formula & symmetry & case & method & remark & result \\
\hline
WTi8CrC10 & C2/m & neutral Cr-on-Ti antisite (site 3 of 4), 40-atom cell & optB88-vdW & - & near-Fermi-level density of states (DOS, window half-width ≈ 0.4 eV) 0.330 states/eV per atom; degree of spin polarisation around E_F 18.82 %; net spin magnetic moment per cell 4.652 Bohr magnetons; largest single-site spin moment (m_max) 1.753 Bohr magnetons \\
Li2CaBr4(010) surface & C2/m & 8.5 Å film & DFT-HSE06 & - & mean NN distance 2.502 Å; extent of the slab's atomic coordinates along the surface normal 7.131 Å; smallest interatomic separation 2.352 Å \\
RhGaSe3 & - & Zn_{Ga} in a sheet, 1 in 4 & DFT (LDA) & doubtful & WF 5.7 eV \\
W6PCl17 & Imm2 & - & r²SCAN+D3(BJ) & - & lattice parameter a 6.764 Å; unit cell dimension b 15.80 Å; c-axis lattice parameter 10.11 Å \\
Cd2Hg3STe4 & Cm & neutral Cd vacancy (next to 3 S and 1 Te), 30-atom cell, from the pure elements & DFT-PBEsol & doubtful: it includes the strain energy of another functional's geometry & energy of formation 2.2 eV \\
ordered Hf0.5Ti0.5NiSi & R3m & - & MACE-MPA-0 (machine-learned potential) & without LO-TO splitting & maximum zone-center phonon frequency (no LO-TO splitting) 342 cm⁻¹ \\
W4Pt5Cu & P4/mmm & - & EAM (force field) & - & volume 16 Å3/atom \\
Y2Mo2Ge2C & - & film with its surfaces parallel to the (100) planes, about 9 Å thick (on the ordered crystal's own axes), with W for the outermost Mo & DFT-PBEsol & - & mean NN distance 2.270 Å; out-of-plane distance between the outermost atoms 7.971 Å; distance from a substituted site to the nearest host atom in the film 1.857 Å \\